DFT results

## breaking of the Si-C bond by H2O attack on SiF3-CH3 (a molecular model of low-k organosilicate) in aqueous media, associative reaction in pure water with 6 more waters included explicitly
PBE0-D3(BJ)/SMD//B3LYP-D4 results
remark: this method missed its lab check
effective activation Gibbs energy at 25 °C (maximum rise above the lowest preceding minimum, reactants included): 137.8 kJ mol⁻¹
log10(k_Eyring/s⁻¹) per bond at 25 °C in pure water: -11.3